Calculated properties

Calculations on monoclinic Cs3LiU2Te6 (space group C2/m) with r²SCAN+rVV10 yield an average net Bader charge per Cs atom of 0.75 e, an average net Bader charge per Li atom of 0.91 e, an average net Bader charge per U atom of 1.78 e and an average net Bader charge per Te atom of -1.12 e.
With DFT (r2SCAN), we obtain for monoclinic Ni4PtSe8 (space group C2/m) a bare plasma frequency ωpl of 2.93 eV, an RMS Fermi velocity of 3.30 ×10⁵ m/s, a ρ·λ of 20.5 ×10⁻¹⁶ Ω m², a minimum plasma frequency of 2.67 eV, a maximum plasma frequency of 3.18 eV and a ρλ product along the best axis of 18.2 ×10⁻¹⁶ Ω m².